Simulation summary

Within r²SCAN, cubic CuPdScSn (F-43m) is found to have a lattice constant a of 6.464 Å, a density of 8.203 g/cm³ and a mean distance to the nearest neighbour of 2.799 Å.
Within r²SCAN, rhombohedral Mo$_3$PdSe$_8$ (R-3) is found to have a lattice constant a of 8.842 Å, a lattice constant c of 10.73 Å, a density of 7.032 g/cm³ and a mean distance to the nearest neighbour of 2.564 Å.
Within HSE, monoclinic Cd$_4$S$_3$Te (Cm) ([100] axis strained uniaxially by -0.5%) is found to have a lattice constant a of 15.73 Å, a lattice constant b of 4.295 Å, a lattice constant c of 7.404 Å, a density of 5.045 g/cm³, a mean distance to the nearest neighbour of 2.586 Å and a shortest distance from S to its first shell of neighbours of 2.540 Å.
Within r²SCAN, rhombohedral GeSeSnTe (R3m) (pressure: 1.5 GPa) is found to have a lattice constant a of 4.178 Å, a lattice constant c of 21.43 Å, a density of 6.120 g/cm³, a mean distance to the nearest neighbour of 2.822 Å, a shortest distance from Ge to its first shell of neighbours of 2.827 Å and a longest distance from Ge to its first shell of neighbours of 3.080 Å.